DFT results

KNiFe2Cl8 in C2/m, monoclinic by r2SCAN+U+rVV10 => average Bader charge of K 0.89 e, average Bader charge of Ni 1.19 e, average Bader charge of Fe 1.49 e, average Bader charge of Cl -0.63 e
Li2SiSeS2 in Cmc21, orthorhombic by DFT (r2SCAN) => average Bader charge of Li 0.89 e, average Bader charge of Si 2.50 e, average Bader charge of Se -1.26 e, average Bader charge of S -1.51 e
Ti3Co2Ag in P4/mmm, tetragonal by DFT (r2SCAN) => average Bader charge of Ti 1.22 e, average Bader charge of Co -1.36 e, average Bader charge of Ag -0.95 e
CsPO2S in P-1 by r2SCAN+rVV10 => average Bader charge of Cs 0.88 e, average Bader charge of P 3.37 e, average Bader charge of O -1.57 e, average Bader charge of S -1.10 e